Calculated properties

At the DFT (PBEsol) level, the band of the Si-O stretch of O bonded to La and Si (the lower in wavenumber of 2 such; one mode per cell) at the reacting site before the step La-O-H* + HfCl4 → La-O-HfCl3* + HCl (earlier: LaCp3 binds at O-H and loses Cp as CpH, then H2O replaces the grafted group's Cp with OH, releasing CpH (twice)) on (101) surface of α-cristobalite SiO2 with 4.9 Q³ silanols/nm² (1.6 nm² cell) (remark: such values missed their lab check in r2SCAN+rVV10; other bonds also changed, which the equation doesn't show) shows a harmonic wavenumber of 1008 cm-1.